Simulation summary

Crystal & Symmetry & Case & Theory & Remark & Result \\
\hline
Y₂Co₃Ge (10-10) & P6₃/mmc, no. 194 & thickness t = 9.0 Å & hybrid DFT (HSE06) & - & workfunction 2.90 eV \\
BaLaTe₂ (11-20) & R-3m, no. 166 & thickness t = 9.3 Å & r2SCAN+rVV10 & - & density of electronic states g(E) within roughly 0.2 eV on either side of the Fermi level 0.542 states/eV per atom \\
AgHS & Aem2 & sheet, 2 layers & rVV10 & - & computed electronic band gap 1.87 eV \\
Zr₆NbRh₅ (001) & Immm, no. 71 & thickness t = 20.6 Å & r2SCAN+SOC & - & density of electronic states g(E) within roughly 0.2 eV on either side of the Fermi level 0.671 states/eV per atom \\
La₄YSn₃ (101) & I4/mcm, no. 140 & thickness t = 8.3 Å & hybrid DFT (HSE06) & - & density of electronic states g(E) within roughly 0.2 eV on either side of the Fermi level 0.763 states/eV per atom \\
YNi₃Cu₂ & P6/mmm, no. 191 & Au substitutional on Cu, site fraction 1/12 & PET-OMat-S (machine-learned potential) & - & substitution energy E_sub -0.11 eV \\
Ga₄BP₅ (11-20) & R3m, no. 160 & thickness t = 5.6 Å & DFT (LDA) & doubtful: it includes the strain energy of another functional's geometry & specific surface energy 0.91 J m-2 \\
Mo₂Pd₁₀Cu₃Ag & Amm2, no. 38 & - & DFT (r2SCAN) & - & ρ 11.17 g/cm3; mean nearest-neighbor separation 2.685 Å; unit-cell edge length a 5.541 Å; unit-cell parameter b 5.547 Å; c lattice constant 15.03 Å; average distance from Ag to its 12 nearest neighbors 2.742 Å \\
Pt₃In & C2/m, no. 12 & neutral vacant Pt site (site 3 of 3), 32-site supercell, μ_Pt at the Pt-rich limit & DFT-PBEsol & doubtful: it relaxed to a cell whose proportions differ from the given one's by over 8% & formation enthalpy 0.86 eV \\
Zr5Sn3C & P63/mcm & In substituting for Sn, 1 in 12 & HSEsol & - & density of electronic states g(E) within roughly 0.4 eV on either side of the Fermi level 0.449 states/eV per atom \\
ordered InAl₀.₅Ga₂.₅BP₅ & Cm, no. 8 & - & PET-OMat-S (machine-learned potential) & - & bulk modulus 78 GPa \\
Y₂MnGa₃ (10-10) & P6₃/mmc, no. 194 & thickness t = 4.8 Å & hybrid DFT (HSE06) & doubtful: it includes the strain energy of another functional's geometry & specific surface energy 1.08 J m-2 \\
MnSbTe & P21/c & - & DFT-PBEsol & - & minimum distance between any two atoms 2.556 Å \\
CsAgS₃ & C2/c, no. 15 & - & PET-OMat-S+D3(BJ) (machine-learned potential) & - & volume per atom 27.1 Å³/atom \\
BaMnP2S8 & P-3 & (10-10) surface, 10.0 Å film & DFT (r2SCAN) & - & conduction band minimum below the vacuum level 5.31 eV \\
Y6C2PS3 & C2/m & - & DFT (r2SCAN) & - & volume per atom 20.1 Å³/atom \\
SnCdHg₂Se₄ & I-42m, no. 121 & - & hybrid DFT (HSE06) & - & enthalpy of mixing ΔH_mix from the I-42m end members SnHg₃Se₄ and SnCd₃Se₄ 2.864 meV per atom \\
SrRhNiGa2 & I-4m2 & - & DFT-PBEsol & - & formation energy from the elements -0.53 eV per atom \\
CaMgTaN3 & P21/m & (001) surface, 7.7 Å film & DFT-PBEsol & - & specific surface energy 1.80 J m-2 \\
Sc₂Pt₉Zn & P4/mmm, no. 123 & - & hybrid DFT (HSE06) & - & density of electronic states g(E) within roughly 0.4 eV on either side of the Fermi level 0.547 states/eV per atom \\
Pt₃GeBi₅ (10-10) & P31m, no. 157 & thickness t = 17.1 Å & DFT (r2SCAN) & - & mean nearest-neighbor separation 2.625 Å; film thickness (nucleus to nucleus) 15.45 Å; minimum distance between any two atoms 2.421 Å \\
KNa₂Au₃P₂ & R-3m, no. 166 & - & AM05 & - & volume per atom 23.1 Å³/atom \\
CrCoB & Fmmm & (110) surface, 3.5 Å film & PBEsol+DMFT & - & largest persistent d-electron local moment in the paramagnet 3.505 Bohr magnetons; largest unscreened (instantaneous) d-shell local moment 3.764 Bohr magnetons \\
Sc2Zr2N3 & C2/m & (001) surface, 5.4 Å film & SOGGA & - & workfunction 3.38 eV \\
B2 IrAl & - & Sb substitutional on Ir, site fraction 1/16 & hybrid DFT (HSE06) & - & substitution energy E_sub 5.99 eV \\
Ba2Mn3As2O2 & I4/mmm & (100) surface, 7.8 Å film & DFT-PBEsol & not the ground state & mean nearest-neighbor separation 2.277 Å; film thickness (nucleus to nucleus) 7.053 Å; minimum distance between any two atoms 1.939 Å \\
Si2GeSn & P2/m & (100) surface, 20.0 Å film, hydrogen-capped & DFT-PBEsol & - & workfunction 4.07 eV \\
Cd2HgS2Te & I-4m2 & Au substituting for Cd, 1 in 10 & DFT (LDA) & doubtful & net spin magnetisation per cell 0.001 Bohr magnetons; largest local spin magnetic moment μ_spin 0.000 Bohr magnetons \\
Mg₃Y₃IrZn₂ & P31m, no. 157 & neutral C interstitial defect, simulation box of 27 atoms & DFT (r2SCAN) & - & maximum host-atom displacement 0.131 Å \\
CuAgMoTe₄ & P222, no. 16 & - & SevenNet-0 (machine-learned potential) & doubtful: it includes the strain energy of another functional's geometry & enthalpy of mixing ΔH_mix from the P-42m end members Cu₂MoTe₄ and Ag₂MoTe₄ -2.177 meV per atom \\
Ti3Al & P63/mmc & Pb substituting for Ti, 1 in 18 & DFT-PBEsol & - & substitution energy E_sub 0.88 eV \\
MgCdZn4O6 & P3 & neutral O vacancy (next to 1 Cd, 1 Mg and 2 Zn), 36-atom cell & DFT-PBEsol & - & computed widest band gap in the vicinity of the Fermi level 1.493 eV; computed energy separation between the highest filled and lowest empty states 1.493 eV \\